With rMS-RPBEl, we obtain for Co₂LiSi (space group Fm3̄m) a formation energy of -0.37 eV/atom. With PBEsol, we obtain for SnY (space group Cmcm) a density of states within about 0.4 eV of the Fermi level of 0.552 states/eV per atom. With HSE06, we obtain for Fe6ScAlN (space group P4/mmm) (2 + 2 superlattice) a calculated band gap of 0.00 eV. Calculations on Al₂Co₂GeSi (space group P4/nmm) (2 + 2 superlattice) with PBEsol+DMFT yield a calculated band gap of 0.00 eV.